Computed values

r2SCAN gives the R3m phase of InGaZnO4 with hafnium impurities occupying 6.25% of the gallium lattice sites (7.7×10²⁰ per cm³) (crystal with separate Ga and Zn layers, neutral dopants in a periodic supercell, undoped r2SCAN lattice parameters, without SOC) (remark: not checked against measurements) an energy shift of the top of the valence band on doping, with the cores of the host atoms lined up of -0.026 eV, a remaining spectral weight at the top of the valence band of 96 %, a Hf character of the VBM of 0.1 %, a doping-induced conduction band edge shift (aligned at the host cores) of 0.021 eV, a spectral weight P_Km(k) of the conduction band edge state of 99 % and a proportion of the CBM wavefunction residing on Hf of 0.7 %.

binary-encounter-Bethe (BEB) theory on Hartree-Fock orbitals with an ωB97M-V threshold predicts that gaseous VO(OH) (name: hydroxooxovanadium) (remark: not checked against measurements; Hartree-Fock's electronic state may differ from DFT's) has a k_ion (Maxwellian electrons, k_BT = 2 eV) of 2.1e-16 m³/s, a k_ion (Maxwellian electrons, k_BT = 3 eV) of 1.5e-15 m³/s, a k_ion (Maxwellian electrons, k_BT = 5 eV) of 9.3e-15 m³/s and a k_ion (Maxwellian electrons, k_BT = 10 eV) of 4.7e-14 m³/s.

r2SCAN gives single hydrogen atom at an oxygen vacancy site in amorphous In-Ga-Zn oxide, cation ratio In:Ga:Zn = 1:1:4 (charge +1, H coordinated by 2 Ga (1.61 Å, 1.89 Å), nearest-neighbour O of H at 2.35 Å) (remark: a learned potential made the glass; this method's wavenumbers just missed their lab check) a highest harmonic vibrational frequency of H of 1719 1/cm and a H Bader charge of -0.45 e.

PBE0-D3(BJ) on r²SCAN+rVV10 geometries predicts that the reaction Si-Si + HF → Si-F + H-Si of one molecule with one Si-Si bond in amorphous Si44O66 cell representing SiOₓ at x = 1.5 (at one 2.34 Å bond picked as typical, with the attacked Si bonded to 2 O and 2 Si, and the leaving Si to 4 Si at angles of 96°, 97° and 104° to the bond) (remark: the glass is a bond-switching model) has a calculated E_LUMO − E_HOMO at Γ for the starting cell without the molecule of 5.01 eV, a calculated Γ-point band gap of the supercell in the pre-reaction complex of 4.95 eV, a calculated Γ-point band gap of the cell at the transition state of 4.15 eV and a calculated E_g (supercell, Γ, product state) of 5.02 eV.

harmonic transition-state theory on RPBE//rev-vdW-DF2 gives the loss of one H atom from adsorbed CH2CCH to the Al/Ir-terminated IrAl(110) surface, leaving CH2CC* and H* (remark: a much lower path may exist) a log10 k_f(200 °C) in s⁻¹ of 0.1, a log10 k_f(300 °C) in s⁻¹ of 2.6, a log10 k_f(400 °C) in s⁻¹ of 4.3 and a log10 of the reverse reaction rate per site in s⁻¹ at unit coverages and 300 °C of 6.1.

r2SCAN predicts that bcc Mo symmetric tilt Σ9 (221)/[1-10] GB with Re solute (one impurity atom per 0.89 nm²) (remark: not checked against measurements) has a FS segregation energy with the solute staying at the site exposed by cleavage, substitutional site in bulk Mo as zero (negative = bound) of 0.24 eV.

rev-vdW-DF2//r²SCAN+rVV10 gives the reaction O(surface) + 1/2 S2(g) → S(surface) + 1/2 O2(g) on initially bare bixbyite In2O3(111), after replacing 1.7 O per nm² by S (lateral cell area of 1.78 nm²) (remark: not checked against measurements) a ΔE_r averaged over coverage from 0 to this value of 0.43 eV.

HSE06+rVV10 on r²SCAN+rVV10 geometries predicts that isolated Co atom on substrate-free 1H-WS2 single layer with two side-by-side through-thickness S divacancies (remark: the same calculation in r2SCAN+rVV10 missed its lab check) has an E_sheet + E_free atom − E_sheet+atom at the most stable site of 3.46 eV, an E_TS − E_free atom for penetration through the sheet of -0.81 eV, an energy at the most stable site relative to an adatom on the pristine sheet of -2.32 eV and a ΔE_TS for passing through the sheet (ref. adatom on pristine sheet) of 0.33 eV.

HSE06 + Boltzmann transport with a constant mean free path predicts that V2P (divanadium phosphide) [Pnma, orthorhombic] (at the r2SCAN equilibrium geometry, lattice constants ordered b < a < c) (remark: the same calculation in r2SCAN missed its lab check) has an ordinary Hall effect (OHE) coefficient in a weak a-axis magnetic field at 295 K (negative for electrons) of -1.29 ×10⁻¹⁰ m³/C, a normal Hall coefficient at 295 K (low field along b, negative for n-type conduction) of -1.49 ×10⁻¹⁰ m³/C, an ordinary Hall resistivity per unit field ρ_H/B at 295 K for weak B along c (negative for electron-like conduction) of -2.42 ×10⁻¹⁰ m³/C and a directional mean of the ordinary Hall coefficient for ω_cτ ≪ 1 at 295 K (R_H < 0 for electrons) of -1.73 ×10⁻¹⁰ m³/C.

LAK on r²SCAN geometries predicts that an O vacancy holding one H (charge 0; as H on metal; the missing O was bonded to 3 Ga; nearest metals Ga at 1.6 Å, Ga at 1.9 Å, Ga at 2.1 Å, Ga at 3.6 Å and Ga at 3.6 Å) in amorphous GaZnO_x (Ga/Zn = 2/1) (remark: not checked against measurements; a learned potential made the glass; this form is never the stable one in HSE06) has an In, Ga and H hyperfine-induced ESR width (SD of the full spectrum about its centre) of 71.1 mT, a standard deviation of the full EPR spectrum due to In, Ga and H hyperfine splittings excluding the largest-contributing nucleus of 45.2 mT and a participation ratio (PR) of the spin density as a fraction of a roughly 170-atom cell of 0.048.

RPBE//rev-vdW-DF2 predicts that adsorbed Hf(NH2)I4 on Hf/N-terminated HfN(100) (remark: the same calculation in rev-vdW-DF2 missed its lab check; the program warned about an electronic state) has a formation energy taking Hf(s), HI(g), NH3(g) and H2(g) as the reference states of -8.52 eV.

r²SCAN+rVV10 predicts that SiMe3(OEt) adsorbed on Ru(0001), with a full layer of H in fcc hollows (coverage 0.99 per nm², intact) has a distortion energy of the surface on adsorption of 0.00 eV, a distortion energy of the adsorbate, E_dist,ads of 0.02 eV, an adsorbate-surface interaction energy relative to the deformed fragments of -0.61 eV and a nonlocal vdW term of the adsorption energy of -0.49 eV.

r²SCAN+rVV10 gives the etch step (*O)2(*S)SiF + HF(g) → (*O)2SiF2 + *SH (HF breaking the Si-S back bond; S in place of one of the site's O neighbours) on α-cristobalite SiO2(101) at a single-silanol coverage of 4.9 groups/nm² (periodic slab with a lateral area of 1.63 nm²) (remark: this method missed its lab check on barriers; a higher saddle may lie on the way) an activation barrier relative to the adsorbed reactants of 1.61 eV, a saddle-point energy relative to the separated-reactant asymptote of 0.87 eV and a backward activation energy E_a,b of 1.07 eV.

rev-vdW-DF2//r²SCAN+rVV10 predicts that the reaction [C4H9S]* + Ru(PhEt)(Et-chd) → [C4H9S]Ru(PhEt)* + Et-chd (Ru(PhEt)(Et-chd) = (1-ethyl-1,4-cyclohexadiene)(ethylbenzene)ruthenium) at a full inhibitor layer of butanethiol (bound by BuSH → C4H9S* + ½ H2; 5.6 per nm²), less one molecule per cell, on clean (100) surface of TiN (lateral cell area: 1.78 nm²) (remark: not checked against measurements; from a constrained structure, not a true saddle; its electronic state is in doubt; the reference layer relaxed to a lower form) has a ΔE‡ relative to the separated reactants of 4.07 eV and an activation energy from the adsorbed state of 4.65 eV.

r2SCAN predicts that 6.25 cat.% Sn-doped tetragonal ZrO2 (P42/nmc) with 1.56% uncompensated O vacancies per O site (relaxed lattice parameters and positions (zero stress), one Zr30Sn2O63 SQS, no configurational averaging) (remark: not checked against measurements) has a short lattice constant of the pseudocubic cell of 5.096 angstrom, a pseudocubic lattice parameter b_pc, with a_pc ≤ b_pc ≤ c_pc of 5.096 angstrom and a max(a_pc, b_pc, c_pc) of 5.246 angstrom.

TASK on r²SCAN geometries predicts that Ga-site-doped GaAs (F-43m) with 6.9×10²⁰ Be atoms per cm³ (3.12% of that sublattice) (periodic charge-neutral doping, pristine r2SCAN lattice constants, SOC not included) (remark: not checked against measurements) has a Fermi level depth below the valence band maximum (undoped host, rigid-band approximation, same hole concentration) of 0.236 eV and a density of states at the Fermi energy for a rigid-band model of the pristine host with equal hole density of 4.6e+21 per eV per cm³.

r²SCAN+rVV10 predicts that the clean RuAl(110) surface with an adsorbed Ir_6 cluster (lowest total energy among the structures sampled, no cluster-surface reaction) (remark: this method missed its lab check; a larger cell may hold a lower, longer shape; the program warned about an electronic state; the slab's magnetism may be an artefact) has a binding energy per atom relative to isolated adatoms (positive = bound) of 0.75 eV, an adatom detachment energy (one atom, final state an isolated adatom) of 1.22 eV, an energy per metal atom referenced to the bulk phase of the metal of 0.77 eV, an average energy per atom needed to remove all atoms of the cluster from the surface to vacuum as free atoms of 6.81 eV, a fragmentation energy, N → 4 + 2 atoms, both fragments adsorbed of 1.44 eV and a fragmentation energy, N → 3 + 3 atoms, both fragments adsorbed of 1.63 eV.

ωB97M(2)//PBE0-D3(BJ) predicts that the gas-phase reaction CH3CH2CHCH2 → CH3CHCHCH2 + H (remark: not checked against measurements) has an enthalpy of reaction at 298 K of 354.5 kJ mol⁻¹.

LAK on r²SCAN geometries gives a Ga atom (neighbours O at 1.88, 1.92, 1.92, 1.99 and 2.00 Å; nearest metal Ga at 2.72 Å; 3.74 Å from the defect) at an O vacancy (charge +1; the missing O was bonded to 2 Ga and 1 Zn; nearest metals Ga at 1.9 Å, Ga at 2.0 Å, Zn at 2.5 Å, Ga at 3.0 Å and Ga at 3.2 Å) in amorphous Ga-Zn oxide (Ga:Zn = 5:1) (remark: not checked against measurements; a learned potential made the glass; the isotropic part lacks core polarization; this form is never the stable one in HSE06) an isotropic average Tr(A)/3 of the ⁶⁹Ga hyperfine tensor of 29.8 MHz, a smallest-magnitude principal value of the ⁶⁹Ga hyperfine tensor of 28.6 MHz, a principal ⁶⁹Ga hyperfine coupling constant of intermediate magnitude of 29.0 MHz and a principal ⁶⁹Ga hyperfine coupling constant of largest magnitude of 31.9 MHz.

r2SCAN predicts that N on O's site next to a vacancy of O in rutile GeO2 [P42/mnm] (charge -1) has an O Bader charge (one atom, 2.6 Å from the defect center) of -1.28 e, an O Bader charge (one atom, 2.7 Å from the defect center) of -1.30 e, a Ge Bader charge (one atom, 2.7 Å from the defect center) of 2.51 e, an O Bader charge (one atom, 2.9 Å from the defect center) of -1.28 e, a Ge Bader charge (one atom, 2.9 Å from the defect center) of 1.94 e and an O Bader charge (one atom, 3.3 Å from the defect center) of -1.29 e.

HSE06-D3(BJ)//r²SCAN+rVV10 gives the etch step (*Ge)2SiCl2 + HCl(g) → (*Ge)SiCl3 + *GeH (HCl breaking the Si-Ge back bond; once the site has reacted with 1 Cl2) on dimerized Si0.5Ge0.5(100)-(2×1) with all dimer atoms singly capped by chlorine (Si center, neighbors before reaction Cl (2.03 Å), Cl (2.09 Å), Ge (2.37 Å) and Ge (2.43 Å), scission of the 2.37 Å bond, 1.22 nm² cell) (remark: includes the strain of a crowded layer; its k-points omit Γ, so the gap may be too wide; one random arrangement of the alloy) a calculated band gap of the thin slab before the reaction step, including surface states of 1.89 eV, a slab HOMO energy vs. vacuum before the reaction step of -6.58 eV and a slab LUMO energy vs. vacuum before the reaction step of -4.69 eV.

LAK on r²SCAN geometries gives an In atom (bonded to 5 O; to 6 O without the defect; 2.45 Å from the defect) at an O vacancy (charge 0; the missing O was bonded to 3 In and 1 Ga; nearest metals Ga at 1.6 Å, In at 1.9 Å, In at 2.4 Å, In at 2.5 Å and In at 3.7 Å) in amorphous In-Ga oxide (In:Ga = 3:1) (remark: such values missed their lab check, which had only other elements; a learned potential made the glass) a ¹¹⁵In C_Q of 293 MHz.

PBEsol + Boltzmann transport with a constant mean free path predicts that LuOs2 [P63/mmc] (r2SCAN structure) (remark: the same calculation in r2SCAN missed its lab check; so anisotropic that a polycrystal's value can lie far from the mean) has a Hall carrier concentration n_H at 295 K (from the magnitude of the mean R_H) of 4.20 ×10²² cm⁻³ and a Hall mobility at 295 K normalized to a 1 nm mean free path of 1.44 cm²/(V s).

r²SCAN ΔSCF predicts that a Hf atom (bonded to 7 O at 2.00 to 2.27 Å; 5.2 Å into the monoclinic HfO2(010) from the electrode's outer plane) in a stack of monoclinic HfO2(010) between Pt(111) electrodes (remark: atoms' shifts narrowly missed their lab check; one small model of the interface; the shift's zero is unsure by a few tenths of an eV; the frozen core made Hf's shifts 21% too large in test molecules) has a Hf 4f core-level shift with respect to the mean binding energy 3–5.5 Å from the metal in m-HfO2(010) of -0.02 eV.